formula; case; functional; remark; trap energy ET − Ev in Al0.25Ga0.75N band-edge reference, vertical transition +1 → +2 [eV]; Franck-Condon relaxation energy in charge state +2 after the vertical transition from +1 [eV]; ΔQ = (Σ mi ΔR_i²)^½ between charge states +2 and +1 [amu^½ Å]
O vacancy close to the SiO2/Al0.25Ga0.75N interface for the two polar orientations of Al0.25Ga0.75N; interface 2 between Al0.25Ga0.75N (N face, (000-1)) and amorphous SiO2, 5.8 Å into the SiO2, 2 Si nearest neighbours; HSE06; "one site in one model; a metastable level; a nearby site is lower; a lower state of another sort isn't counted; not converged with the cell's size; this method missed its lab check; includes rebonding"; 0.02; 1.33; 12.3